PBEsol gives indium gallium phosphide (In3Ga2P5) (R3m) a volume of 23.3 Å^3/atom.

r²SCAN gives Cs2TeICl5 (I4mm) a mass per unit volume of 3.619 g/cm^3, a mean distance to the closest neighbouring atom of 2.875 Å, an a-axis length of 7.785 Å, a c of 10.56 Å, an average I nearest-neighbor distance of 2.916 Å and an average Cl nearest-neighbor distance of 2.560 Å.

r²SCAN gives Rb2SO2F4 (I4/mmm) an ε(0) of 5.5.

DD-RSH-CAM predicts that Sc4Se3SCl4 (Fmm2) (+1% biaxial strain in the (001) plane) has a theoretical energy gap of 3.19 eV.

r²SCAN gives VRu2Zn (P4/mmm) an a-axis length of 2.988 Å, a c of 5.957 Å, a mass per unit volume of 9.941 g/cm^3 and a mean distance to the closest neighbouring atom of 2.572 Å.

PBEsol gives RhCo3Zn4 (P4/mmm) (on the lattice of RhPt3Zn4) a lowest Γ-point phonon frequency excluding acoustic modes (imaginary reported as negative) of -35.39 cm-1.

SevenNet-0 (machine-learned potential) predicts that Zn4SSeTe2 (Cm) (remark: without LO-TO splitting) has a top zone-centre optical mode of 241 cm-1.

r²SCAN predicts that the Pd-Ag compound Pd5Ag4 (I4/mmm) has an a-axis length of 8.497 Å, a c of 3.953 Å, a mass per unit volume of 11.21 g/cm^3, a mean distance to the closest neighbouring atom of 2.799 Å and an average distance between Pd and its 12 nearest neighbours of 2.813 Å.

MACE-MPA-0+D3(BJ) (machine-learned potential) gives LiAgIn2Se3S (P1) a volume of 25.7 Å^3/atom.

rVV10 gives MgSn2GeO4 (I4mm) a volume of 17.1 Å^3/atom.

PBEsol gives CdSiPBi (I212121) a lowest Γ-point phonon frequency excluding acoustic modes (imaginary reported as negative) of 29.67 cm-1.

rVV10 predicts that PtSSe (P3m1) (at 4 GPa) has a lowest Γ-point phonon frequency excluding acoustic modes (imaginary reported as negative) of 34.53 cm-1.